Simulation summary

Compound & Space group & System & Method & Remark & Result & experiment \\
\hline
the aqueous cleavage of the Si-N bond of Si(OH)3-NHCH3 (a cluster model of SiCN) by HF & - & 3 further explicit waters, etchant at 1 mol/L, associative path & ωB97M-V/SMD//B3LYP-D4 & this method missed its lab check; the change with temperature is unreliable; ωB97M-V's Si-N barriers are far below those from measured etch rates & maximum Gibbs energy rise from the reactants or any minimum to a later transition state at 80 °C 20.3 kJ mol⁻¹; log10 of the reaction rate per bond in 1/s from the Eyring equation at 80 °C with 1 M etchant 9.9 & - \\
the reaction Al(CH3)2ClF* → Al(CH3)ClF* + CH3* on Al/Rh-terminated RhAl(110) & - & - & harmonic transition-state theory on rev-vdW-DF2 & this method missed its lab check on barriers; an earlier saddle may be higher & log10 of the forward rate coefficient in s⁻¹ at 200 °C 9.3; log10 of the forward rate coefficient in s⁻¹ at 300 °C 9.7; log10 of the forward rate coefficient in s⁻¹ at 400 °C 9.9; log10 k$_{b}$ (s⁻¹ per site, unit coverages) at 300 °C 6.3 & - \\
nickel silicide (NiSi) & Pnma & (201) surface, outer planes as cut: Si/Ni/Ni/Si at depths of 0.0/0.1/0.9/1.0 Å, axes: 5.2 × 3.4 × 5.6 Å & r2SCAN+rVV10//rev-vdW-DF2 & not checked against measurements & E$_{vac}$ − E$_{F}$ 5.04 eV & NiSi (Pnma): work function 4.7 eV \\
β-phase Si$_{3}$N$_{4}$(0001) (areal densities: OH 6.0 nm⁻², NH 6.0 nm⁻²) & - & ordered monolayer of the silanetriol C12H28O3Si (O-H* + R-Si(OH)3 → O-Si(OH)2R* + H2O, R = dodecyl), 2 molecules per nm², 1 per cell & rev-vdW-DF2 & this kind of calculation missed its lab check; such changes were mostly too negative; the silanes aren't cross-linked & ΔWF upon coating (vacuum-level offset, band bending not included) -1.42 eV & - \\
amorphous Al2O3 on amorphous InGaZn4O7 & - & O atom (bonded to 2 Al at 1.73 to 1.78 Å and 1 Zn at 1.91 Å; 2.9 Å from the defect's centre; 0.8 Å into the amorphous Al2O3 from the interface) at an O vacancy with added 2 H (charge +2; 0.1 Å into the amorphous Al2O3 from the interface) in a stack & HSE06 ΔSCF & atoms' shifts narrowly missed their lab check; one small model of the interface; includes a wider rearrangement of the stack; atoms move off their sites; includes this model's interface dipole & O 1s core-level shift with respect to the mean binding energy in the interior of a-InGaZn$_{4}$O$_{7}$ without the defect 0.88 eV & - \\
SiH$_{3}$SiH$_{2}$SiH$_{2}$ dissociation into SiH$_{3}$SiH$_{2}$ and SiH$_{2}$ on the Ni-terminated (100) surface of δ-Ni$_{2}$Si (lattice axes b < a < c) & - & - & RPBE//rev-vdW-DF2 & an adsorbate has partly split; only an estimate, as no saddle converged & activation energy from the adsorbed reactant 0.76 eV & - \\
reaction cyclo[C(CHC)CH(O)CHCCCH]* → cyclo[C(CH)CH(O)CHCCCH]* + C* on Ru(10-11) & - & - & r2SCAN+rVV10//rev-vdW-DF2 & the same calculation in rev-vdW-DF2 missed its lab check & activation energy from the adsorbed reactant 1.02 eV & - \\
the gas-phase dissociative electron attachment e⁻ + WO2Br → WOBr⁻ + O & - & - & r2SCAN-D4//ωB97X-D3(BJ) & not checked against measurements; a ground state's spin is unsure & 0 K thermochemical threshold energy 5.80 eV & - \\
gaseous Mo(CNMe) & - & name: (methyl isocyanide)molybdenum & binary-encounter-Bethe (BEB) theory on Hartree-Fock orbitals with an ωB97M-V threshold & not checked against measurements; Hartree-Fock's electronic state may differ from DFT's; a ground state's spin is unsure & total electron-impact ionization cross section at 8 eV 0.393 Å²; total electron-impact ionization cross section at 10 eV 1.07 Å²; total electron-impact ionization cross section at 12 eV 2.07 Å²; total electron-impact ionization cross section at 15 eV 3.74 Å²; total electron-impact ionization cross section at 20 eV 6.43 Å²; total electron-impact ionization cross section at 30 eV 9.88 Å² & - \\
the gas-phase oxidative addition Ir(acac)(CO) + HI → IrH(acac)I(CO) & - & acac: acetylacetonate & collision theory for hard spheres 5 Å across & not checked against measurements; no saddle was found, and the real rate may be far lower; may be far slower at low pressure & log10 k$_{∞}$ at 100 °C (upper limit, k$_{∞}$ in cm³ molecule⁻¹ s⁻¹) -9.6; log10 k$_{∞}$ at 200 °C (upper limit, k$_{∞}$ in cm³ molecule⁻¹ s⁻¹) -9.6; log10 k$_{∞}$ at 300 °C (upper limit, k$_{∞}$ in cm³ molecule⁻¹ s⁻¹) -9.5; log10 k$_{∞}$ at 400 °C (upper limit, k$_{∞}$ in cm³ molecule⁻¹ s⁻¹) -9.5 & - \\
interstitial La in 42% H a-SiC:H & - & Fermi level at mid-gap & DD-PBE0 on r2SCAN geometries & not checked against measurements; the glass is a bond-switching model & lowest-energy charge state 1 e & - \\
zinc-blende AlAs & F$\bar{4}$3m & O$_{\mathrm{i}}$, with the pure elements as reservoirs & rev-vdW-DF2 with HSE06 band edges & a lower state may be missing; not checked against measurements & formation energy for E$_{F}$ in the middle of the band gap -1.78 eV; thermodynamically stable charge state at E$_{F}$ = E$_{VBM}$ + E$_{g}$/2 -2 e & - \\